DFT results

InAl5As3Sb3 (P3m1), Sb-site S (S_Sb) (site 3 of 3), substituted fraction x = 1/9 | hybrid DFT (HSE06) | calculated gap between filled and empty levels: 0.000 eV
ordered BaSn0.5Ge0.5 (Amm2), (010) face, t_film = 10.3 Å | DFT (PBEsol) | work function: 2.72 eV
Nb4NiAs (P4/mcc) | MACE-MPA-0 (machine-learned potential) | bulk modulus: 194 GPa
TiNb2Mo3 (Amm2) | hybrid DFT (HSE06) | calculated band gap: 0.00 eV
MnPdTe4 (C2/m) | MACE-MPA-0 (machine-learned potential) (remark: without LO-TO splitting) | highest zone-center phonon frequency: 200 cm-1
CrBO4 (I-4), (100) face, t_film = 4.6 Å | r2SCAN+rVV10 | electron affinity: 6.37 eV
Sc2O (P-3m1), (11-20) face, t_film = 6.4 Å | hybrid DFT (HSE06) | calculated band gap: 0.00 eV
NaZrS2 (R-3m) | DFT (r2SCAN) | formation energy: -1.77 eV/atom
In5Ga3P6Sb2 (Fmm2), neutral In vacancy (next to 4 P), 32-atom cell | hybrid DFT (HSE06) (remark: doubtful) | net spin moment of the cell: 0.250 μB | largest spin moment on one atom: 0.127 μB
Se (C2221) | rev-vdW-DF2 | calculated band gap: 0.74 eV; vs experimental value: Se (P3121): band gap 1.8 eV (0 K)
Mo12PtSi3 (Pmmm), neutral Mo vacancy defect (v_Mo) (site 4 of 5), 32-atom supercell | DFT (r2SCAN) | density of states within about 0.4 eV of the Fermi level: 0.603 states/eV per atom
ordered In0.75Ga0.25Se (R3m), Se-site Bi (Bi_Se) (site 3 of 4), substituted fraction x = 1/16 | r2SCAN+D3(BJ) | lattice constant a: 4.005 Å | lattice constant c: 49.46 Å | mean distance from the doped site to its 3 nearest neighbours: 2.680 Å | change in volume per atom: 1.297 %